[r²SCAN+rVV10] Os(0001) on Ta-ended Ta2N(10−11) (ε-Fe2N structure): wetting angle θ = 53 deg
[r2SCAN meta-GGA] NaSr2AmTi4O12 [P-42m]: Ti quadrupolar coupling constant CQ (absolute value) = 9.56 MHz, highest Ti NQR frequency = 1.99 MHz
[r2SCAN meta-GGA] AuSc6Se3S2 [C2/m]: main component Vzz of the EFG tensor at Au = 3.89 ×10²¹ V/m², asymmetry parameter of the electric field gradient at Au = 0.45, Au quadrupolar coupling constant CQ (absolute value) = 51.4 MHz, highest Au NQR frequency = 26.6 MHz
[r²SCAN with HSE06 band edges] TiGeO4 [Cmmm], Ti vacancy: N_unpaired (q = +2) = 2